First-principles data

[PBEsol] otherwise H-covered Si(110), band of the symmetric B-H stretch of BH2 bonded to Si (one mode per cell) at the reacting site after the step BH3(g) → BH2* + H* (at two bonded surface atoms (bare Si and bare Si)), 1.3 nm² cell (remark: the product may have lower forms): ⟨d⟩ of the stretching bonds = 1.206 Å
[PBEsol] (101) surface of α-cristobalite SiO2 with 4.9 NH2 groups per nm², band of the antisymmetric C-H stretch of CH3 bonded to Si (6 modes per cell) at the reacting site after the step N-H* + SiMe3(NMe2) → N-SiMe3* + HNMe2, 1.6 nm² cell (remark: one of several forms of this termination; the product may have lower forms): ⟨d⟩ of the stretching bonds = 1.104 Å